calcium nickel aluminum silicide CaNi2AlSi in I-4m2; BEEF-vdW; density of states within about 0.2 eV of the Fermi energy: 0.589 states/eV per atom
hafnium telluride Hf3Te2 in I4/mmm; r²SCAN; density of states within about 0.2 eV of the Fermi energy: 0.389 states/eV per atom
hafnium copper silicide HfCuSi in P6_3/mmc; r²SCAN; density of states within about 0.2 eV of the Fermi energy: 0.344 states/eV per atom
NaCl-type yttrium monoselenide, uniaxial [001] strain of +1.6%; LAK; density of states within about 0.2 eV of the Fermi energy: 0.519 states/eV per atom; Fermi velocity averaged over the Fermi surface: 8.093 10⁵ m/s; strain energy E_s: 3.066 meV per atom; tension-positive uniaxial stress: 2.620 GPa
MoPtGa intermetallic in Cmmm, uniaxial [100] strain of +1%; r²SCAN; density of states within about 0.2 eV of the Fermi energy: 0.551 states/eV per atom; strain energy E_s: 0.466 meV per atom; tension-positive uniaxial stress: 0.797 GPa
Ti2TaC in P63/mmc; HSE; density of states within about 0.2 eV of the Fermi energy: 0.645 states/eV per atom
barium aluminum germanide Ba3Al2Ge2 in Immm; GGA-PBEsol; density of states within about 0.2 eV of the Fermi energy: 0.526 states/eV per atom; isotropic shear modulus μ (Hill approximation): 21.16 GPa; VRH Young's modulus: 52.95 GPa; Poisson's ratio (Hill): 0.251; longitudinal sound speed in the polycrystalline material: 3.675 km/s; transverse elastic wave velocity in the polycrystal: 2.118 km/s
VNbMoMn intermetallic in P4_2/mmc, lattice parameters set to VWMoMn values; r²SCAN (remark: doubtful); density of states within about 0.2 eV of the Fermi energy: 0.415 states/eV per atom; spin polarisation near the Fermi level: -39.05 %; highest spin moment of any atom: 1.978 μB
LaAgIn5 in P4/mmm, -2.25% biaxial strain in the (001) plane, other dimensions held; MS-B86bl (remark: doubtful); density of states within about 0.2 eV of the Fermi energy: 0.404 states/eV per atom
nickel germanide Ni5Ge in C2/m, -1% (100) biaxial strain; r²SCAN; density of states within about 0.2 eV of the Fermi energy: 0.930 states/eV per atom; spin polarisation near the Fermi level: -53.49 %; highest spin moment of any atom: 0.441 μB; strain energy E_s: 2.338 meV per atom; mean biaxial stress (tension positive): -3.634 GPa
V6Cu3Ag intermetallic in Amm2; GGA-PBEsol; density of states within about 0.2 eV of the Fermi energy: 0.786 states/eV per atom
lanthanum zirconium nickel germanide LaZrNi2Ge2 in P-3m1; LDA; density of states within about 0.2 eV of the Fermi energy: 0.605 states/eV per atom
KRhBr6 in R-3; LDA (remark: doubtful: a missing or small moment may come from starting with too little spin, or none); density of states within about 0.2 eV of the Fermi energy: 1.081 states/eV per atom
Mg2CoSn intermetallic in P6_3/mmc, +1% (0001) biaxial strain; r²SCAN; density of states within about 0.2 eV of the Fermi energy: 0.591 states/eV per atom; strain energy E_s: 2.741 meV per atom; mean biaxial stress (tension positive): 2.148 GPa
Cd4Pd2GaAl intermetallic in P-6m2, lattice parameters set to Mg4Pd2GaAl values; GGA-PBEsol; density of states within about 0.2 eV of the Fermi energy: 0.225 states/eV per atom
Ru3Ni intermetallic in Pmm2, +0.75% (001) biaxial strain; GGA-PBEsol; density of states within about 0.2 eV of the Fermi energy: 1.006 states/eV per atom; Fermi velocity averaged over the Fermi surface: 3.590 10⁵ m/s; strain energy E_s: 2.346 meV per atom; mean biaxial stress (tension positive): 4.378 GPa
Ta2GaC MAX phase in P6_3/mmc, +2% (0001) biaxial strain; BLYP; density of states within about 0.2 eV of the Fermi energy: 0.472 states/eV per atom; strain energy E_s: 9.462 meV per atom; mean biaxial stress (tension positive): 4.718 GPa
MgHf2N in C2/m; HSE; density of states within about 0.2 eV of the Fermi energy: 0.384 states/eV per atom; Fermi velocity averaged over the Fermi surface: 5.259 10⁵ m/s
scandium zirconium phosphide ScZrP2 in R-3m, uniaxial [0001] strain of -2.4%; optB88-vdW; density of states within about 0.2 eV of the Fermi energy: 0.387 states/eV per atom; Fermi velocity averaged over the Fermi surface: 6.030 10⁵ m/s
barium iridium platinum selenide BaIrPtSe6 in P312; LAK; density of states within about 0.2 eV of the Fermi energy: 0.777 states/eV per atom
MgTi3Ru4 intermetallic in R-3m, +1% (0001) biaxial strain; SCAN+rVV10; density of states within about 0.2 eV of the Fermi energy: 0.649 states/eV per atom
magnesium manganese copper nitride MgMnCu2N in P4/mmm; HSE (remark: not the ground state); density of states within about 0.2 eV of the Fermi energy: 0.195 states/eV per atom; spin polarisation near the Fermi level: -9.27 %; highest spin moment of any atom: 3.559 μB
La2Pt4GaAl3 intermetallic in P-4m2; HSE; density of states within about 0.2 eV of the Fermi energy: 0.631 states/eV per atom; elastic constant C11: 141.3 GPa; elastic constant C12: 79.14 GPa; elastic constant C13: 130.0 GPa; elastic constant C33: 142.8 GPa; elastic constant C44: 45.10 GPa
Mg3Cu3Bi4 intermetallic in P-43m; GGA-PBEsol (remark: doubtful); density of states within about 0.2 eV of the Fermi energy: 0.365 states/eV per atom